DFT results

compound, space group, system, functional, remark, result
Rb2LiCdF6, Fm-3m, "neutral Li_Cd, supercell of 40 atoms", r²SCAN, -, average outward displacement of the defect's nearest neighbors -0.006 Å; greatest distance moved by any host atom 0.107 Å
La4Zr3O12, R-3, "neutral Zr vacancy (site 1 of 2), 38-atom cell, from the pure elements", MACE-MPA-0 (machine-learned potential), -, E_f 13.85 eV
uranium oxide selenide (UOSe), P4/nmm, "(100) surface plane, slab thickness = 7.6 Å", MS0, doubtful, N(E) within ~0.2 eV of E_F 0.736 states/eV per atom; spin polarization P close to the Fermi level 100 %
In2HfO5, -, "(001)-oriented film, ≈11-Å-thick layer, indices in the ordered crystal's lattice basis", rev-vdW-DF2, -, conduction band minimum below the vacuum level 4.36 eV